* Ba2CaCuFe2F14 (C2/c): r²SCAN+U calculated minimum direct band gap 1.86 eV
* α-La₂S₃: DFT (r2SCAN) calculated E_gap 1.4 eV [expt.: La2S3 (phase not stated): band gap 2.8 eV]
* Ba₂BiF (Cmce, orthorhombic): DFT (r2SCAN) calculated minimum direct band gap 0.95 eV
* HfI₆Nb (P6̄2m, hexagonal), non-spin-polarized: r²SCAN+D4 mass per unit volume 5.47 g/cm3